Computed values

1. the reaction RuO(C6H6)* → Ru(C6H6)* + O* on Ru(10-11): r²SCAN+rVV10//rev-vdW-DF2 (remark: the same calculation in rev-vdW-DF2 missed its lab check; close to its periodic image, so may depend on the cell's size) activation barrier from the adsorbed reactant 0.38 eV
2. the reaction NH3* → NH2* + H* on Mo(110) precovered with 7.1 CO per nm², 1.12 nm² cell: r²SCAN+rVV10//rev-vdW-DF2 (remark: the same calculation in rev-vdW-DF2 missed its lab check on clean surfaces' barriers; the layer rearranges into a higher form than its reference, and a lower one may exist) activation barrier from the adsorbed reactant 1.07 eV, reverse activation barrier from the separately adsorbed products 1.46 eV, energy of the transition state less that on the clean surface, both relative to the gas -0.11 eV